{"compound": "SiC (carborundum)", "space_group": "P6_3mc", "system": "Si interstitial at the C core of the vacancy-type Frank partial, polytype 4H, Burgers vector b = 1/4[0001], line sense ⟨11-20⟩, fault lying in (0001), best core structure located, defects 12.3 Å apart along the core", "method": "HSE06 on r2SCAN geometries", "remark": "the same calculation in r2SCAN missed its lab check in Si; may include the metastable core's own relaxation", "binding energy to the dislocation (positive if they attract, Fermi level at mid-gap, charge +1 at the core and +2 in the bulk) [eV]": 7.17, "binding energy to the dislocation (positive if they attract, charge +2) [eV]": 6.73, "binding energy to the dislocation (positive if they attract, charge 0) [eV]": 8.24}
{"compound": "amorphous In-Ga-Zn oxide (In:Ga:Zn = 1:4:1)", "system": "Ga atom (bonded to 4 O; 3.68 Å from the defect) at an O vacancy holding two H (charge 0; as two H on metals; the missing O was bonded to 3 Ga; nearest metals Ga at 2.1 Å, Ga at 2.3 Å, Ga at 2.9 Å, Zn at 3.0 Å and Ga at 3.2 Å)", "method": "r²SCAN", "remark": "not checked against measurements; a learned potential made the glass; includes a lasting rearrangement of the glass; with the core hole its sign may differ", "initial-state Ga 1s binding-energy shift (relative to its element's mean in the defect-free film) [eV]": 0.28, "initial-state Ga 1s binding-energy shift (relative to the same atom without the defect) [eV]": -0.11}
{"compound": "monoclinic gallium sesquioxide", "system": "Al–Zn defect pair (Al_Ga–Zn_Ga), charge 0, spin 1/2, on the Ga site with 4 O at a mean 1.84 Å and the Ga site with 6 O at a mean 2.00 Å, about C1 symmetry, nucleus: Al with 6 O at 1.87 to 1.99 Å, part of the defect, 1.96 Å from the atom with the most spin", "method": "r2SCAN on HSE06 geometries", "quadrupole coupling eQVzz/h of ²⁷Al [MHz]": 2.45, "net spin on the atom (in its Voronoi cell) [electrons]": -0.006}
{"compound": "Al(EtCp)(CH3)2 adsorbed on Al-terminated NiAl(100)", "method": "optB88-vdW//rev-vdW-DF2", "remark": "the same calculation in rev-vdW-DF2 missed its lab check; an adsorbate's ring lies on the surface, and has nearly left its metal", "adsorption energy (negative if bound) [eV]": -2.95, "formation energy (against Al(s), CH4(g) and H2(g)) [eV]": 5.05}
{"compound": "InP (indium monophosphide)", "system": "N–O defect pair (N_P–O_P), charge 0, spin 1/2, about Cs symmetry, nucleus: In with 1 N at 2.23 Å and 3 P at 2.58 to 2.59 Å, 3.72 Å from the atom with the most spin", "method": "r2SCAN on HSE06 geometries", "net spin on the atom (in its Voronoi cell) [electrons]": 0.017}
{"compound": "ordered Hf0.5Zr0.5O2", "space_group": "Pc", "system": "Al–Y defect pair (Al_Hf–Y_Hf), polar orthorhombic phase, Hf and Zr in alternate (001) planes, charge -1, spin 1/2, about C1 symmetry, nucleus: Zr with 7 O at 2.06 to 2.33 Å, 3.62 Å from the atom with the most spin", "method": "PBEsol on HSE06 geometries", "remark": "this charge is never the stable one", "quadrupole coupling eQVzz/h of ⁹¹Zr [MHz]": -28.6, "net spin on the atom (in its Voronoi cell) [electrons]": -0.001}
{"compound": "Si vacancy near the SiO2/4H-SiC interface, with SiO2 on both polar faces", "system": "4H-SiC(0001) Si-face/SiO2, interface no. 1, 0.7 Å on the semiconductor side", "method": "HISS", "remark": "one site in one model; one charge is only metastable; the same calculation in HSE06 missed its lab check", "transition level above valence band of 4H-SiC (-3/-4) [eV]": 3.98}
{"compound": "aqueous-phase oxidation of GeH(OH)2-SiH3 (a model cluster for SiGe) with H2O2 at the Ge-Si bond", "system": "3 additional explicit water molecules, 1 M etchant, stepwise oxidation, alternative to the lowest pathway found", "method": "ωB97M-V/C-PCM//B3LYP-D4", "remark": "this method missed its lab check; ωB97M-V's barriers for Ge and SiGe are far above those from measured etch rates", "Gibbs energy barrier at 25 °C (largest rise from the reactants or any minimum reached first) [kJ/mol]": 76.5}
{"compound": "Al1 Ir1", "space_group": "Pm-3m", "system": "Cu-for-Ir substitution", "method": "r²SCAN", "remark": "not checked against measurements; the ideal crystal is unstable in this method; may not be converged with the cell's size", "solution energy (against bulk Cu and bulk Ir) [eV]": 1.28}
{"compound": "ordered Mg0.125Zn0.875Se", "space_group": "F-43m", "system": "I-for-Se substitution, ordered alloy, 16e Wyckoff site, 4-fold Zn coordination, average bond length 2.47 Å, chemical potentials of the pure elements", "method": "rev-vdW-DF2 with HSE06 band edges", "remark": "not converged with the cell's size; not checked against measurements", "formation energy with Fermi level in mid gap [eV]": 0.75, "most stable charge with Fermi level in mid gap [e]": 1}
{"compound": "o-hafnium(IV) oxide", "space_group": "Pca2_1", "system": "C–Sc defect pair (C_O–Sc_Hf), charge +3, at a 3-fold site of O, C1 symmetry, local vibrational mode: the highest of 3", "method": "r²SCAN", "remark": "its lab check passed, but had no case like this", "harmonic wavenumber [cm-1]": 1302, "harmonic wavenumber (¹³C in place of ¹²C at the defect's C) [cm-1]": 1270, "harmonic wavenumber (¹⁸O in place of ¹⁶O at an O 1.31 Å from the defect's C) [cm-1]": 1283}
{"compound": "3C-SiC (F-43m) with Pb on 6.25% of the C sites (3.0×10²¹ cm⁻³)", "system": "periodic array of neutral dopants, at the undoped r2SCAN lattice, no spin-orbit coupling", "method": "TASK on r2SCAN geometries", "remark": "not checked against measurements; the doped cell is a semimetal; the valence band edge is ill-defined", "theoretical mean energy of the second-lowest impurity band in the gap (above the valence band edge) [eV]": 1.07, "theoretical bottom of the second-lowest impurity band in the gap (above the valence band edge) [eV]": 0.71, "theoretical top of the second-lowest impurity band in the gap (above the valence band edge) [eV]": 1.50, "filling of the second-lowest impurity band in the gap [%]": 99, "share on Pb of the second-lowest impurity band in the gap [%]": 32, "share on Pb's neighbors of the second-lowest impurity band in the gap [%]": 20}
{"compound": "GaN (gallium mononitride)", "system": "As–Ca defect pair (As_N–Ca_Ga), charge 0, spin 1/2, about C3v symmetry, nucleus: Ga with 4 N at 1.96 to 1.97 Å, 3.12 Å from the atom with the most spin", "method": "r2SCAN on HSE06 geometries", "remark": "the isotropic part lacks core polarization; in a test radical the isotropic part was over 25% off the all-electron value", "isotropic ⁶⁹Ga hyperfine coupling a [MHz]": -12.0, "axial ⁶⁹Ga hyperfine coupling b (A∥ = a + 2b) [MHz]": 0.22}
{"compound": "bare Si(100), with buckled dimers (p(2×2))", "system": "one impact of a neutral 50 eV Ar atom, incident along the normal, on a line that passes 1.31 Å from Si 0.7 Å below the top and 0.90 Å from Si 1.4 Å below the top, slab at 0 K", "method": "PBEsol on r2SCAN geometries", "remark": "not checked against measurements; the slab is thin for this impact; not converged with the k-mesh; one trajectory, not a mean", "lasting energy change (of the relaxed slab and whatever left it, at rest, over the untouched slab and the free projectile) [eV]": 6.05}
{"compound": "beta-trisilicon tetranitride", "space_group": "P6_3/m", "system": "interstitial Pt atom, uncharged defects, concentration 1×10^20 cm^-3", "method": "PBEsol (partly with r2SCAN force constants) + T-matrix and Boltzmann transport", "remark": "the same calculation in r2SCAN missed its lab check; the change in the bonds probably reaches beyond the atoms calculated; this method makes the pure crystal's conductivity far too high", "mean phonon-defect scattering rate (2 THz) [ns⁻¹]": 110, "mean phonon-defect scattering rate (3 THz) [ns⁻¹]": 17, "mean phonon-defect scattering rate (4 THz) [ns⁻¹]": 17, "mean phonon-defect scattering rate (6 THz) [ns⁻¹]": 64, "mean phonon-defect scattering rate (8 THz) [ns⁻¹]": 99, "mean phonon-defect scattering rate (12 THz) [ns⁻¹]": 85}
{"compound": "a single Ag adatom on bare wurtzite ZnO(10-10)", "method": "GGA-PBEsol", "remark": "the same calculation in r2SCAN+rVV10 missed its lab check on barriers", "hopping diffusion barrier in the easiest direction [eV]": 0.050, "hopping diffusion barrier in the second easiest direction [eV]": 0.337}
{"compound": "low quartz (silicon(IV) oxide)", "system": "F–Zr defect pair (F_O–Zr_Si), charge 0, spin 1/2, about C1 symmetry, nucleus: Si with 4 O at 1.61 to 1.62 Å, 4.83 Å from the atom with the most spin", "method": "HSE", "remark": "this charge is never the stable one", "net spin on the atom (in its Voronoi cell) [electrons]": 0.009, "net s spin on the atom (in its PAW sphere) [electrons]": 0.004, "net p spin on the atom (in its PAW sphere) [electrons]": 0.005, "net d spin on the atom (in its PAW sphere) [electrons]": 0.001}
{"compound": "Si2CN4 (silicon carbodiimide nitride)", "space_group": "Aea2", "system": "Cd-for-C substitution", "method": "HSE", "remark": "the host's gap may be too narrow", "transition level above valence band (+3/+2) [eV]": 0.91, "transition level below conduction band (+3/+2) [eV]": 4.87, "transition level above valence band (+2/+1) [eV]": 1.30, "transition level below conduction band (+2/+1) [eV]": 4.48, "transition level above valence band (+1/0) [eV]": 1.59, "transition level below conduction band (+1/0) [eV]": 4.20}
{"compound": "outward diffusion of boron at the Mo/Si-terminated tetragonal MoSi2(110) surface", "system": "1.9 B nm⁻², initial state: lowest-energy site 2.15–4.3 Å deep, final state: lowest-energy site ≤ 2.15 Å deep", "method": "BEEF-vdW on rescaled rev-vdW-DF2 geometries", "remark": "not checked against measurements; a lower minimum on the inner side makes the barrier from there higher; the saddle leads to a state with a displaced host atom", "overall barrier (without zero-point energy) [eV]": 1.18}
{"compound": "clean GaN(10-10), with one Al atom in the nearest like top site that isn't bonded to the site", "system": "reaction Ga(CH3)3(g) → Ga(CH3)2* + CH3* (dissociative adsorption; Ga(CH3)2 goes to the N atom and CH3 to the Ga atom) at two bonded surface atoms (bare Ga and bare N), 1.32 nm² cell", "method": "rev-vdW-DF2//r2SCAN+rVV10", "remark": "not checked against measurements", "adsorption energy before reaction (negative if bound) [eV]": -1.37, "reaction energy (from the separated reactants to the product) [eV]": -2.29}
{"compound": "PtAl2 (platinum dialuminide)", "space_group": "Fm-3m", "system": "disorder due to antisite defects, degree of long-range order η = 0.74, 1 for perfect order, 0 for a random alloy", "method": "GGA-PBEsol", "typical distance from Pt to the nearest Pt [Å]": 2.76, "typical distance from Pt to the nearest Al [Å]": 2.50, "typical distance from Al to the nearest Al [Å]": 2.72}
{"compound": "A-type lanthanum sesquioxide", "system": "Hf–Zr defect pair (Hf_La–Zr_La), global-minimum configuration found for each charge state", "method": "DD-r2SCAN", "remark": "not checked against measurements", "relaxation volume (charge +2, Fermi level at the valence band top) [Å³]": -9.8, "relaxation volume (charge +2, Fermi level at the conduction band bottom) [Å³]": -8.9, "slope of the formation energy with tensile biaxial strain in the (001) plane (charge +2, Fermi level at the valence band top) [meV/%]": 307, "slope of the formation energy with tensile strain under uniaxial stress along [100] (charge +2, Fermi level at the valence band top, minimum over orientations) [meV/%]": 1, "slope of the formation energy with tensile strain under uniaxial stress along [100] (charge +2, Fermi level at the valence band top, maximum over orientations) [meV/%]": 88}
{"compound": "short-circuited capacitor of tetragonal P4mm KNbO3(001) with Ir-terminated IrAl(001) electrodes", "system": "16 cation planes thick, ending in NbO2 below and KO above, CsCl-type IrAl strained to fit the film, abrupt single-domain model, polarized toward the top interface, reached by spontaneous reversal from the opposite polarity, planes counted from the interface that the polarization points away from", "method": "r2SCAN+rVV10", "remark": "not checked against measurements; the electrode is strained by up to 6.1%", "out-of-plane polar cation-anion offset in cation plane 13 [Å]": 0.14, "out-of-plane polar cation-anion offset in cation plane 14 [Å]": 0.06, "out-of-plane polar cation-anion offset in cation plane 15 [Å]": 0.16, "out-of-plane polar cation-anion offset in cation plane 16 [Å]": -0.26}
{"compound": "yttrium aluminum garnet (Y3Al5O12)", "system": "Rh-for-Al substitution, site 16a, first coordination shell 6 × O, average site–O distance 1.92 Å", "method": "HSE", "distance from the Rh atom to its nearest neighbour, O (charge +2) [Å]": 1.94, "displacement of the Rh atom from the lattice site (charge +2) [Å]": 0.00, "distance from the Rh atom to its nearest neighbour, O (charge +1) [Å]": 1.96, "displacement of the Rh atom from the lattice site (charge +1) [Å]": 0.00, "distance from the Rh atom to its nearest neighbour, O (charge 0) [Å]": 2.03, "displacement of the Rh atom from the lattice site (charge 0) [Å]": 0.00}